## La<sub>2</sub>PtAs<sub>2</sub> [P6<sub>3</sub>/mmc]
PBEsol results
lowest ω<sub>opt</sub>(Γ) (< 0 if imaginary): -39.15 cm^-1

## Ti4In2C [I41/amd]
PBEsol results
lowest ω<sub>opt</sub>(Γ) (< 0 if imaginary): 75.77 cm^-1

## Ta<sub>3</sub>Nb<sub>4</sub>Co<sub>6</sub> [R-3m]
PBEsol results
lowest ω<sub>opt</sub>(Γ) (< 0 if imaginary): 82.34 cm^-1

## TlCdInBr6 [P312]
PBEsol results
lowest ω<sub>opt</sub>(Γ) (< 0 if imaginary): 24.29 cm^-1

## NiCu<sub>2</sub>Al [R3m]
PBEsol results
lowest ω<sub>opt</sub>(Γ) (< 0 if imaginary): 95.97 cm^-1

## Co<sub>2</sub>Cu<sub>3</sub>Al<sub>2</sub> [R3m]
EAM (force field) results
lowest ω<sub>opt</sub>(Γ) (< 0 if imaginary): 37.53 cm^-1

## BaMg<sub>5</sub>Ga<sub>2</sub> [Immm]
PBEsol results
lowest ω<sub>opt</sub>(Γ) (< 0 if imaginary): 72.98 cm^-1

## LaRhGa [P6<sub>3</sub>/mmc]
PET-OMAD-S (machine-learned potential) results
remark: doubtful: it relaxed to a cell whose proportions differ from the given one's by over 8%
lowest ω<sub>opt</sub>(Γ) (< 0 if imaginary): 45.86 cm^-1

## Nb<sub>8</sub>Au [I4/mmm]
PBEsol results
lowest ω<sub>opt</sub>(Γ) (< 0 if imaginary): 98.59 cm^-1

## Pd<sub>6</sub>Ge<sub>2</sub>Sb [P-62m]
PET-OMat-S (machine-learned potential) results
lowest ω<sub>opt</sub>(Γ) (< 0 if imaginary): 38.05 cm^-1

## Pt2NiIn4 [R-3m]
PET-OMat-S (machine-learned potential) results
lowest ω<sub>opt</sub>(Γ) (< 0 if imaginary): 57.20 cm^-1

## Ti<sub>3</sub>S [Cmcm]
PBEsol results
lowest ω<sub>opt</sub>(Γ) (< 0 if imaginary): 140.2 cm^-1

## Cs<sub>3</sub>AgF<sub>4</sub> [Immm]
SevenNet-0 (machine-learned potential) results
lowest ω<sub>opt</sub>(Γ) (< 0 if imaginary): 16.31 cm^-1

## Ba<sub>2</sub>SrFeO<sub>6</sub> [I4/m]
r2SCAN results
remark: doubtful
lowest ω<sub>opt</sub>(Γ) (< 0 if imaginary): 43.48 cm^-1

## NaAgF<sub>2</sub> [C2/m]
PBEsol results
lowest ω<sub>opt</sub>(Γ) (< 0 if imaginary): 91.40 cm^-1

## La5Ag4Al [P4/mmm]
PET-OMat-S (machine-learned potential) results
lowest ω<sub>opt</sub>(Γ) (< 0 if imaginary): 29.77 cm^-1